Computed values

Q: What does r2SCAN+rVV10 give for C<sub>7</sub>H<sub>4</sub>OCl<sub>2</sub> (space group P2<sub>1</sub>)?
A: The elastic tensor component C<sub>46</sub> is -4.2 GPa.

Task: estimate the r²SCAN result for CaGa4O7 (space group Pmn21).
Answer: elastic tensor component C<sub>44</sub> 7.8 GPa, elastic tensor component C<sub>55</sub> 10.9 GPa and elastic tensor component C<sub>66</sub> 9.0 GPa

Task: estimate the r2SCAN+rVV10 result for Y4BiPTe2 (space group P2/m).
Answer: elastic tensor component C<sub>11</sub> 119 GPa, elastic tensor component C<sub>12</sub> 34.2 GPa, elastic tensor component C<sub>13</sub> 50.1 GPa, elastic tensor component C<sub>22</sub> 124 GPa, elastic tensor component C<sub>23</sub> 50.4 GPa and elastic tensor component C<sub>33</sub> 111 GPa

Q: What does r²SCAN give for WFe<sub>2</sub>Pt (space group I-4m2)?
A: The elastic tensor component C<sub>11</sub> is 284 GPa, the elastic tensor component C<sub>12</sub> is 230 GPa, the elastic tensor component C<sub>13</sub> is 182 GPa, the elastic tensor component C<sub>33</sub> is 373 GPa, the elastic tensor component C<sub>44</sub> is 105 GPa and the elastic tensor component C<sub>66</sub> is 188 GPa.

Task: estimate the r²SCAN result for V<sub>3</sub>WRu<sub>2</sub> (space group Cmmm).
Answer: elastic tensor component C<sub>44</sub> 109 GPa, elastic tensor component C<sub>55</sub> 108 GPa and elastic tensor component C<sub>66</sub> 139 GPa

Task: estimate the r²SCAN result for ScMg3Rh4 (space group R-3m).
Answer: elastic tensor component C<sub>11</sub> 224 GPa, elastic tensor component C<sub>12</sub> 92.5 GPa, elastic tensor component C<sub>13</sub> 84.7 GPa, elastic tensor component C<sub>33</sub> 232 GPa, elastic tensor component C<sub>44</sub> 62.7 GPa and elastic tensor component C<sub>14</sub> -6.9 GPa

Q: What does r²SCAN give for Y<sub>4</sub>CPSe<sub>2</sub> (space group P2/m)?
A: The elastic tensor component C<sub>44</sub> is 74.4 GPa, the elastic tensor component C<sub>55</sub> is 69.3 GPa, the elastic tensor component C<sub>66</sub> is 67.7 GPa, the elastic tensor component C<sub>15</sub> is -14.8 GPa, the elastic tensor component C<sub>25</sub> is 18.5 GPa and the elastic tensor component C<sub>35</sub> is -0.4 GPa.

Task: estimate the r2SCAN+U result for CaMnSi2O6 (space group C2/c).
Answer: elastic tensor component C<sub>46</sub> -0.2 GPa

Q: What does r²SCAN give for Sc3CoIn3Sn2 (space group P-62m)?
A: The elastic tensor component C<sub>11</sub> is 129 GPa, the elastic tensor component C<sub>12</sub> is 56.3 GPa, the elastic tensor component C<sub>13</sub> is 43.4 GPa, the elastic tensor component C<sub>33</sub> is 128 GPa and the elastic tensor component C<sub>44</sub> is 52.2 GPa.

Q: What does r²SCAN give for Ti4AuZn (space group P4/mmm)?
A: The elastic tensor component C<sub>11</sub> is 212 GPa, the elastic tensor component C<sub>12</sub> is 72.5 GPa, the elastic tensor component C<sub>13</sub> is 121 GPa, the elastic tensor component C<sub>33</sub> is 154 GPa, the elastic tensor component C<sub>44</sub> is 113 GPa and the elastic tensor component C<sub>66</sub> is 64.2 GPa.

Q: What does r2SCAN+rVV10 give for ordered Cs<sub>0.4</sub>Li<sub>0.6</sub>Br (space group C2/m)?
A: The elastic tensor component C<sub>44</sub> is 7.7 GPa, the elastic tensor component C<sub>55</sub> is 10.4 GPa, the elastic tensor component C<sub>66</sub> is 13.1 GPa, the elastic tensor component C<sub>15</sub> is -0.2 GPa, the elastic tensor component C<sub>25</sub> is -1.0 GPa and the elastic tensor component C<sub>35</sub> is 1.6 GPa.

Task: estimate the r²SCAN result for CaBe<sub>2</sub>P<sub>2</sub> (space group P-3m1).
Answer: elastic tensor component C<sub>11</sub> 185 GPa, elastic tensor component C<sub>12</sub> 32.2 GPa, elastic tensor component C<sub>13</sub> 37.3 GPa, elastic tensor component C<sub>33</sub> 182 GPa, elastic tensor component C<sub>44</sub> 56.5 GPa and elastic tensor component C<sub>14</sub> 15.3 GPa

Q: What does r²SCAN give for PuPO4 (space group P21/c)?
A: The elastic tensor component C<sub>44</sub> is 54.0 GPa, the elastic tensor component C<sub>55</sub> is 52.0 GPa, the elastic tensor component C<sub>66</sub> is 46.3 GPa, the elastic tensor component C<sub>15</sub> is 0.1 GPa, the elastic tensor component C<sub>25</sub> is -19.6 GPa and the elastic tensor component C<sub>35</sub> is -18.7 GPa.

Task: estimate the r2SCAN+rVV10 result for CrZrSe<sub>4</sub> (space group P2/m).
Answer: elastic tensor component C<sub>11</sub> 99.6 GPa, elastic tensor component C<sub>12</sub> 21.9 GPa, elastic tensor component C<sub>13</sub> 25.0 GPa, elastic tensor component C<sub>22</sub> 109 GPa, elastic tensor component C<sub>23</sub> 23.1 GPa and elastic tensor component C<sub>33</sub> 44.0 GPa

Q: What does r2SCAN+rVV10 give for diyttrium triselenide (Y<sub>2</sub>Se<sub>3</sub>) (space group Fddd)?
A: The elastic tensor component C<sub>44</sub> is 23.2 GPa, the elastic tensor component C<sub>55</sub> is 37.1 GPa and the elastic tensor component C<sub>66</sub> is 25.8 GPa.

Task: estimate the r2SCAN+rVV10 result for ErCo(CN)<sub>6</sub>·4H<sub>2</sub>O (space group Cmcm).
Answer: elastic tensor component C<sub>44</sub> 26.2 GPa, elastic tensor component C<sub>55</sub> 17.5 GPa and elastic tensor component C<sub>66</sub> 12.1 GPa

Task: estimate the r2SCAN+U result for Cu<sub>2</sub>CoMn<sub>3</sub>(PO<sub>4</sub>)<sub>6</sub> (space group P1).
Answer: elastic tensor component C<sub>11</sub> 211 GPa, elastic tensor component C<sub>12</sub> 124 GPa, elastic tensor component C<sub>13</sub> 92.6 GPa, elastic tensor component C<sub>22</sub> 204 GPa, elastic tensor component C<sub>23</sub> 103 GPa and elastic tensor component C<sub>33</sub> 209 GPa

Q: What does r²SCAN give for Zr<sub>4</sub>Co<sub>2</sub>Zn<sub>5</sub> (space group P2/m)?
A: The elastic tensor component C<sub>44</sub> is 48.6 GPa, the elastic tensor component C<sub>55</sub> is 43.9 GPa, the elastic tensor component C<sub>66</sub> is 28.1 GPa, the elastic tensor component C<sub>15</sub> is -2.9 GPa, the elastic tensor component C<sub>25</sub> is -9.9 GPa and the elastic tensor component C<sub>35</sub> is 8.7 GPa.

Task: estimate the r²SCAN result for 2H-AgInO2 (space group P63/mmc).
Answer: elastic tensor component C<sub>11</sub> 182 GPa, elastic tensor component C<sub>12</sub> 75.3 GPa, elastic tensor component C<sub>13</sub> 87.1 GPa, elastic tensor component C<sub>33</sub> 324 GPa and elastic tensor component C<sub>44</sub> 10.0 GPa

Q: What does r²SCAN give for Sr<sub>3</sub>In<sub>2</sub>Ga<sub>4</sub> (space group C2/m)?
A: The elastic tensor component C<sub>11</sub> is 69.2 GPa, the elastic tensor component C<sub>12</sub> is 22.2 GPa, the elastic tensor component C<sub>13</sub> is 26.5 GPa, the elastic tensor component C<sub>22</sub> is 103 GPa, the elastic tensor component C<sub>23</sub> is 23.8 GPa and the elastic tensor component C<sub>33</sub> is 79.2 GPa.

Q: What does r2SCAN+rVV10 give for C<sub>6</sub>H<sub>8</sub>CuIN<sub>2</sub> (space group P2<sub>1</sub>/c) (remark: elastically unstable)?
A: The elastic tensor component C<sub>11</sub> is 21.8 GPa, the elastic tensor component C<sub>12</sub> is 10.2 GPa, the elastic tensor component C<sub>13</sub> is 5.5 GPa, the elastic tensor component C<sub>22</sub> is 26.7 GPa, the elastic tensor component C<sub>23</sub> is 5.3 GPa and the elastic tensor component C<sub>33</sub> is 20.2 GPa.

Task: estimate the r²SCAN result for Rh<sub>4</sub>PtZn<sub>5</sub> (space group P4/mmm).
Answer: elastic tensor component C<sub>11</sub> 267 GPa, elastic tensor component C<sub>12</sub> 164 GPa, elastic tensor component C<sub>13</sub> 162 GPa, elastic tensor component C<sub>33</sub> 269 GPa, elastic tensor component C<sub>44</sub> 110 GPa and elastic tensor component C<sub>66</sub> 111 GPa

Task: estimate the r²SCAN result for HfZr<sub>2</sub>NiCu<sub>2</sub>Al<sub>3</sub> (space group Amm2).
Answer: elastic tensor component C<sub>11</sub> 195 GPa, elastic tensor component C<sub>12</sub> 112 GPa, elastic tensor component C<sub>13</sub> 109 GPa, elastic tensor component C<sub>22</sub> 231 GPa, elastic tensor component C<sub>23</sub> 82.6 GPa and elastic tensor component C<sub>33</sub> 231 GPa

Task: estimate the r²SCAN result for Y<sub>5</sub>Mg (space group Cm).
Answer: elastic tensor component C<sub>11</sub> 69.4 GPa, elastic tensor component C<sub>12</sub> 23.0 GPa, elastic tensor component C<sub>13</sub> 24.4 GPa, elastic tensor component C<sub>22</sub> 68.3 GPa, elastic tensor component C<sub>23</sub> 32.8 GPa and elastic tensor component C<sub>33</sub> 61.0 GPa

Q: What does r²SCAN give for Hf<sub>3</sub>TaGa<sub>2</sub> (space group Fmm2)?
A: The elastic tensor component C<sub>11</sub> is 266 GPa, the elastic tensor component C<sub>12</sub> is 96.8 GPa, the elastic tensor component C<sub>13</sub> is 86.7 GPa, the elastic tensor component C<sub>22</sub> is 250 GPa, the elastic tensor component C<sub>23</sub> is 78.2 GPa and the elastic tensor component C<sub>33</sub> is 252 GPa.

Q: What does r²SCAN give for Y<sub>2</sub>RhPt<sub>3</sub>In<sub>2</sub> (space group P3m1)?
A: The elastic tensor component C<sub>11</sub> is 199 GPa, the elastic tensor component C<sub>12</sub> is 122 GPa, the elastic tensor component C<sub>13</sub> is 97.3 GPa, the elastic tensor component C<sub>33</sub> is 172 GPa, the elastic tensor component C<sub>44</sub> is 45.5 GPa and the elastic tensor component C<sub>14</sub> is 2.6 GPa.

Task: estimate the r²SCAN result for PdSn<sub>2</sub> (space group I4<sub>1</sub>/acd).
Answer: elastic tensor component C<sub>11</sub> 151 GPa, elastic tensor component C<sub>12</sub> 73.9 GPa, elastic tensor component C<sub>13</sub> 59.7 GPa, elastic tensor component C<sub>33</sub> 143 GPa, elastic tensor component C<sub>44</sub> 21.4 GPa and elastic tensor component C<sub>66</sub> 32.7 GPa

Task: estimate the r2SCAN+U result for Ca<sub>2</sub>MoF<sub>8</sub> (space group C2/m).
Answer: elastic tensor component C<sub>46</sub> 8.4 GPa

Q: What does r²SCAN give for MgZr<sub>2</sub>Rh (space group P4mm)?
A: The elastic tensor component C<sub>11</sub> is 186 GPa, the elastic tensor component C<sub>12</sub> is 60.1 GPa, the elastic tensor component C<sub>13</sub> is 68.0 GPa, the elastic tensor component C<sub>33</sub> is 123 GPa, the elastic tensor component C<sub>44</sub> is 66.7 GPa and the elastic tensor component C<sub>66</sub> is 49.3 GPa.

Q: What does r2SCAN+U give for MgCoTeO6 (space group P-31c)?
A: The elastic tensor component C<sub>11</sub> is 312 GPa, the elastic tensor component C<sub>12</sub> is 133 GPa, the elastic tensor component C<sub>13</sub> is 68.4 GPa, the elastic tensor component C<sub>33</sub> is 169 GPa, the elastic tensor component C<sub>44</sub> is 62.5 GPa and the elastic tensor component C<sub>15</sub> is -4.2 GPa.

Q: What does r2SCAN+rVV10 give for Ba<sub>2</sub>MgAs<sub>2</sub> (space group Ibam)?
A: The elastic tensor component C<sub>11</sub> is 57.8 GPa, the elastic tensor component C<sub>12</sub> is 35.6 GPa, the elastic tensor component C<sub>13</sub> is 27.1 GPa, the elastic tensor component C<sub>22</sub> is 78.4 GPa, the elastic tensor component C<sub>23</sub> is 16.8 GPa and the elastic tensor component C<sub>33</sub> is 78.7 GPa.

Task: estimate the r2SCAN+rVV10 result for Ca<sub>2</sub>ScZrSb<sub>4</sub> (space group P2/m).
Answer: elastic tensor component C<sub>44</sub> 44.2 GPa, elastic tensor component C<sub>55</sub> 43.6 GPa, elastic tensor component C<sub>66</sub> 29.4 GPa, elastic tensor component C<sub>15</sub> -20.8 GPa, elastic tensor component C<sub>25</sub> 20.9 GPa and elastic tensor component C<sub>35</sub> -0.3 GPa